DFT-r2SCAN predicts that Ba2Zn3Sb2O2 [I4/mmm] has a mean Bader charge (Ba) of 1.44 e, a mean Bader charge (Zn) of 0.61 e, a mean Bader charge (Sb) of -0.98 e and a mean Bader charge (O) of -1.37 e.